Computed values

Crystal	System	Method	Remark	Result
aqueous acid–base equilibrium [Pd(OH)$_{4}$(H$_{2}$O)$_{2}$] ⇌ H⁺ + [Pd(OH)$_{5}$(H$_{2}$O)]⁻	-	ωB97M-V/SMD//B3LYP-D4 with 12 explicit outer waters	this method missed its lab check; the method's mean absolute error on like measurements is 1.6 log units	pKa at 25 °C 5.1; standard Gibbs energy of reaction at 25 °C 29.0 kJ/mol
aqueous equilibrium [Si(C2H3O2)(OH)4]⁻ ⇌ [SiO2(C2H3O2)(OH)]²⁻ + H2O + H⁺	ligand, in any protonation state: acetate	ωB97M-V/SMD//B3LYP-D4 with no outer waters and a literature proton hydration energy	this method missed its lab check; the method's mean absolute error on like measurements is 4.1 log units	pKa at 25 °C 22.9; standard Gibbs energy of reaction at 25 °C 130.6 kJ/mol
the aqueous equilibrium [Cu(C6H5N3)(H2O)5]²⁺ ⇌ [Cu(C6H4N3)(H2O)4]⁺ + H2O + H⁺	ligand, in any protonation state: benzotriazole	LC-ωPBE-D3(BJ)/SMD//B3LYP-D4 with no outer waters and a literature proton hydration energy	the same calculation in ωB97M-V/SMD missed its lab check; the method's mean absolute error on like measurements is 4.1 log units; a structure keeps a stray imaginary mode	pKa at 25 °C 4.5
the aqueous equilibrium [Pt(OH)2(H2O)4]²⁺ ⇌ [Pt(OH)3(H2O)3]⁺ + H⁺	-	ωB97M-V/SMD//B3LYP-D4 with no outer waters and a literature proton hydration energy	this method missed its lab check; the method's mean absolute error on like measurements is 4.1 log units	pKa at 25 °C -9.1; standard Gibbs energy of reaction at 25 °C -51.7 kJ/mol
[Si(C$_{6}$H$_{5}$O$_{2}$)$_{2}$(OH)$_{2}$] = [Si(C$_{6}$H$_{4}$O$_{2}$)$_{2}$(OH)]⁻ + H$_{2}$O + H⁺ in water	ligand, in any protonation state: catecholate	ωB97M-V/SMD//B3LYP-D4 with 12 explicit outer waters	this method missed its lab check; the method's mean absolute error on like measurements is 1.6 log units	pKa at 25 °C -1.4; standard Gibbs energy of reaction at 25 °C -7.8 kJ/mol
[LaF$_{3}$(H$_{2}$O)$_{5}$] = [LaF$_{3}$(OH)(H$_{2}$O)$_{3}$]⁻ + H$_{2}$O + H⁺ in water	-	PBE0-D3(BJ)/SMD//B3LYP-D4 with no outer waters and a literature proton hydration energy	the same calculation in ωB97M-V/SMD missed its lab check; the method's mean absolute error on like measurements is 4.1 log units	pKa at 25 °C 14.1
aqueous acid–base equilibrium [TaF$_{3}$(OH)$_{2}$(H$_{2}$O)] ⇌ H⁺ + [TaOF$_{3}$(OH)(H$_{2}$O)]⁻	-	r²SCAN-D4/SMD//B3LYP-D4 with 12 explicit outer waters	the same calculation in ωB97M-V/SMD missed its lab check; the method's mean absolute error on like measurements is 2.6 log units	pKa at 25 °C 0.0
the aqueous equilibrium [Cu(C2H3O2)(H2O)] ⇌ [Cu(C2H3O2)(OH)]⁻ + H⁺	ligand, in any protonation state: acetate	PBE0-D3(BJ)/SMD//B3LYP-D4 with 12 explicit outer waters	the same calculation in ωB97M-V/SMD missed its lab check; the method's mean absolute error on like measurements is 2.2 log units	pKa at 25 °C 5.8
[Sn(OH)$_{2}$(H$_{2}$O)$_{4}$]²⁺(aq) ⇌ [Sn(OH)$_{3}$(H$_{2}$O)$_{3}$]⁺(aq) + H⁺(aq)	-	ωB97M-V/SMD//B3LYP-D4 with no outer waters and a literature proton hydration energy	this method missed its lab check; the method's mean absolute error on like measurements is 4.1 log units	pKa at 25 °C -7.3; standard Gibbs energy of reaction at 25 °C -41.7 kJ/mol
the aqueous equilibrium [NbO(C2H4NO2)(OH)2(H2O)] ⇌ [NbO(C2H4NO2)(OH)3]⁻ + H⁺	ligand, in any protonation state: glycinate	DLPNO-CCSD(T)/CBS//B3LYP-D4 plus ωB97M-V/SMD solvation with no outer waters and a literature proton hydration energy	the same calculation in ωB97M-V/SMD missed its lab check; the method's mean absolute error on like measurements is 4.4 log units	pKa at 25 °C 9.8
reaction [MoO$_{2}$(C$_{3}$H$_{2}$O$_{4}$)(OH)(H$_{2}$O)]⁻(aq) ⇌ [MoO$_{3}$(C$_{3}$H$_{2}$O$_{4}$)(H$_{2}$O)]²⁻(aq) + H⁺(aq)	ligand, in any protonation state: malonate	DLPNO-CCSD(T)/CBS//B3LYP-D4 plus ωB97M-V/SMD solvation with no outer waters and a literature proton hydration energy	the same calculation in ωB97M-V/SMD missed its lab check; the method's mean absolute error on like measurements is 4.4 log units	pKa at 25 °C 6.8
H⁺ release in aqueous medium ([Ti(C$_{2}$H$_{3}$O$_{2}$)(OH)$_{3}$(H$_{2}$O)] + H$_{2}$O ⇄ [TiO(C$_{2}$H$_{3}$O$_{2}$)(OH)$_{2}$(H$_{2}$O)$_{2}$]⁻ + H⁺)	ligand, in any protonation state: acetate	ωB97M-V/SMD//B3LYP-D4 with no outer waters and a literature proton hydration energy	this method missed its lab check; the method's mean absolute error on like measurements is 4.1 log units	pKa at 25 °C 8.1; standard Gibbs energy of reaction at 25 °C 46.1 kJ/mol
aqueous acid–base equilibrium [Ta(C$_{6}$H$_{4}$O$_{2}$)(OH)$_{3}$(H$_{2}$O)] ⇌ H⁺ + [TaO(C$_{6}$H$_{4}$O$_{2}$)(OH)$_{2}$(H$_{2}$O)]⁻	ligand, in any protonation state: catecholate	PBE0-D3(BJ)/SMD//B3LYP-D4 with 12 explicit outer waters	the same calculation in ωB97M-V/SMD missed its lab check; the method's mean absolute error on like measurements is 2.2 log units	pKa at 25 °C 4.4
reaction [Hf(OH)$_{5}$(H$_{2}$O)]⁻(aq) ⇌ [Hf(OH)$_{6}$]²⁻(aq) + H⁺(aq)	-	PBE0-D3(BJ)/SMD//B3LYP-D4 with 12 explicit outer waters	the same calculation in ωB97M-V/SMD missed its lab check; the method's mean absolute error on like measurements is 2.2 log units; a structure keeps a stray imaginary mode	pKa at 25 °C 8.8
the aqueous equilibrium [Co(C5H7O2)(H2O)4]⁺ ⇌ [Co(C5H7O2)(OH)(H2O)3] + H⁺	ligand, in any protonation state: acetylacetonate	PBE0-D3(BJ)/SMD//B3LYP-D4 with 12 explicit outer waters	the same calculation in ωB97M-V/SMD missed its lab check; the method's mean absolute error on like measurements is 2.2 log units	pKa at 25 °C 6.7
the aqueous equilibrium [In(C2H3N3)(H2O)5]³⁺ ⇌ [In(C2H3N3)(OH)(H2O)4]²⁺ + H⁺	ligand, in any protonation state: 1,2,4-triazole	DLPNO-CCSD(T)/CBS//B3LYP-D4 plus ωB97M-V/SMD solvation with no outer waters and a literature proton hydration energy	the same calculation in ωB97M-V/SMD missed its lab check; the method's mean absolute error on like measurements is 4.4 log units	pKa at 25 °C -0.6
the aqueous equilibrium [Mg(H2O)6]²⁺ ⇌ [Mg(OH)(H2O)5]⁺ + H⁺	-	PBE0-D3(BJ)/SMD//B3LYP-D4 with 12 explicit outer waters	the same calculation in ωB97M-V/SMD missed its lab check; the method's mean absolute error on like measurements is 2.2 log units	pKa at 25 °C 7.5
the aqueous equilibrium [Al(H3SiO4)(H2O)5]²⁺ ⇌ [Al(H3SiO4)(OH)(H2O)4]⁺ + H⁺	ligand, in any protonation state: silicate	ωB97M-V/C-PCM//B3LYP-D4 with no outer waters and a literature proton hydration energy	the same calculation in ωB97M-V/SMD missed its lab check	pKa at 25 °C -4.9
the aqueous equilibrium [Zn(C3H4N2)(H2O)5]²⁺ ⇌ [Zn(C3H4N2)(OH)(H2O)3]⁺ + H2O + H⁺	ligand, in any protonation state: pyrazole	ωB97M-V/C-PCM//B3LYP-D4 with no outer waters and a literature proton hydration energy	the same calculation in ωB97M-V/SMD missed its lab check	pKa at 25 °C 6.8
ionic dissociation of C$_{4}$H$_{6}$O$_{4}$ in liquid H2O yielding C$_{4}$H$_{5}$O$_{4}$⁻ + H⁺	ligand, in any protonation state: succinate	ωB97M-V/SMD//B3LYP-D4 with 12 explicit outer waters plus a DLPNO-CCSD(T) correction found without them	the method's mean absolute error on like measurements is 1.0 log units	pKa at 25 °C 5.4
solution-phase equilibrium [Zn(HO$_{2}$)(H$_{2}$O)$_{5}$]⁺ ⇄ [Zn(HO$_{2}$)(OH)(H$_{2}$O)$_{3}$] + H⁺ + H$_{2}$O (solvent: water)	ligand, in any protonation state: peroxide	r²SCAN-D4/SMD//B3LYP-D4 with 12 explicit outer waters	the same calculation in ωB97M-V/SMD missed its lab check; the method's mean absolute error on like measurements is 2.6 log units	pKa at 25 °C 7.1
the aqueous equilibrium [HfCl3(OH)(H2O)2] ⇌ [HfCl3(OH)2(H2O)]⁻ + H⁺	-	r²SCAN-D4/SMD//B3LYP-D4 with no outer waters and a literature proton hydration energy	the same calculation in ωB97M-V/SMD missed its lab check; the method's mean absolute error on like measurements is 4.0 log units	pKa at 25 °C 1.0
the aqueous equilibrium [MoF(OH)3(H2O)2] ⇌ [MoF(OH)4(H2O)]⁻ + H⁺	-	PBE0-D3(BJ)/SMD//B3LYP-D4 with no outer waters and a literature proton hydration energy	the same calculation in ωB97M-V/SMD missed its lab check; the method's mean absolute error on like measurements is 4.1 log units	pKa at 25 °C 8.7
aqueous acid–base equilibrium [MoO$_{2}$(C$_{3}$H$_{3}$O$_{4}$)(OH)(H$_{2}$O)] ⇌ H⁺ + [MoO$_{2}$(C$_{3}$H$_{2}$O$_{4}$)(OH)(H$_{2}$O)]⁻	ligand, in any protonation state: malonate	r²SCAN-D4/SMD//B3LYP-D4 with 12 explicit outer waters	the same calculation in ωB97M-V/SMD missed its lab check; the method's mean absolute error on like measurements is 2.6 log units	pKa at 25 °C 0.1
the aqueous equilibrium [Au(OH)2(H2O)2]⁺ ⇌ [Au(OH)3(H2O)] + H⁺	-	DLPNO-CCSD(T)/CBS//B3LYP-D4 plus ωB97M-V/SMD solvation with no outer waters and a literature proton hydration energy	the same calculation in ωB97M-V/SMD missed its lab check; the method's mean absolute error on like measurements is 4.4 log units	pKa at 25 °C -1.6
addition of H$_{2}$O to [MoOF$_{5}$]⁻ with loss of H⁺ to form [MoOF$_{5}$(OH)]²⁻ in aqueous media	-	PBE0-D3(BJ)/SMD//B3LYP-D4 with 12 explicit outer waters	the same calculation in ωB97M-V/SMD missed its lab check; the method's mean absolute error on like measurements is 2.2 log units	pKa at 25 °C 9.4
dissociation equilibrium [In(C$_{2}$HO$_{4}$)(H$_{2}$O)$_{6}$]²⁺ ⇄ H⁺ + [In(C$_{2}$O$_{4}$)(H$_{2}$O)$_{4}$]⁺ + 2 H$_{2}$O in aqueous medium	ligand, in any protonation state: oxalate	LC-ωPBE-D3(BJ)/SMD//B3LYP-D4 with no outer waters and a literature proton hydration energy	the same calculation in ωB97M-V/SMD missed its lab check; the method's mean absolute error on like measurements is 4.1 log units	pKa at 25 °C -9.7
solution-phase equilibrium [Ce(C$_{3}$H$_{2}$O$_{4}$)(H$_{2}$O)$_{8}$]⁺ ⇄ [Ce(C$_{3}$H$_{2}$O$_{4}$)(OH)(H$_{2}$O)$_{6}$] + H⁺ + H$_{2}$O (solvent: water)	ligand, in any protonation state: malonate	ωB97M-V/SMD//B3LYP-D4 with no outer waters and a literature proton hydration energy	this method missed its lab check; the method's mean absolute error on like measurements is 4.1 log units	pKa at 25 °C 9.8; standard Gibbs energy of reaction at 25 °C 55.9 kJ/mol
the aqueous equilibrium C6H7NO6²⁻ ⇌ C6H6NO6³⁻ + H⁺	ligand, in any protonation state: nitrilotriacetate	LC-ωPBE-D3(BJ)/SMD//B3LYP-D4 with no outer waters and a literature proton hydration energy	the same calculation in ωB97M-V/SMD missed its lab check; the method's mean absolute error on like measurements is 3.8 log units	pKa at 25 °C 18.2
aqueous dissociation ([Zn(C$_{2}$H$_{8}$N$_{2}$)(H$_{2}$O)$_{4}$]^2+ = [Zn(C$_{2}$H$_{8}$N$_{2}$)(OH)(H$_{2}$O)$_{2}$]^+ + H$_{2}$O + H^+)	ligand, in any protonation state: ethylenediamine	ωB97M-V/C-PCM//B3LYP-D4 with no outer waters and a literature proton hydration energy	the same calculation in ωB97M-V/SMD missed its lab check	pKa at 25 °C 6.7
aqueous acid–base equilibrium [Cu(C$_{2}$H$_{4}$NO$_{2}$)(H$_{2}$O)] ⇌ H⁺ + [Cu(C$_{2}$H$_{4}$NO$_{2}$)(OH)]⁻	ligand, in any protonation state: glycinate	PBE0-D3(BJ)/SMD//B3LYP-D4 with no outer waters and a literature proton hydration energy	the same calculation in ωB97M-V/SMD missed its lab check; the method's mean absolute error on like measurements is 4.1 log units	pKa at 25 °C 12.0
the aqueous equilibrium [Fe(OH)2(H2O)4]⁺ ⇌ [Fe(OH)3(H2O)3] + H⁺	-	ωB97M-V/SMD//B3LYP-D4 with 12 explicit outer waters	this method missed its lab check; the method's mean absolute error on like measurements is 1.6 log units	pKa at 25 °C 6.8; standard Gibbs energy of reaction at 25 °C 38.9 kJ/mol